Computed values

When an In atom (neighbours O at 2.08, 2.10, 2.21, 2.23, 2.29 and 2.63 Å; nearest metal Zn at 2.89 Å) in a-InGaZnO₄ (low density, 5.24 g/cc) (no defects, quench #1) is calculated with HSE06 ΔSCF on r²SCAN geometries (remark: not checked against measurements; a learned potential made the glass), the EB(In 3d) − ⟨EB(In 3d, defect-free film)⟩ is 0.50 eV.